First-principles data

Pt4S4Te3Se, sheet by PBE → theoretical smallest direct gap 1.050 eV
Sn<sub>2</sub>PtS<sub>5</sub>Se (P3m1), +1% uniaxial strain along [0001] by HSE06@PBE → theoretical smallest direct gap 2.004 eV
MoSSe (P-6m2), at 1 GPa by HSE06@PBE → theoretical smallest direct gap 1.465 eV
Ge<sub>2</sub>TeSe (Pmc2<sub>1</sub>) by GW (G0W0 from PBE) → theoretical smallest direct gap 0.776 eV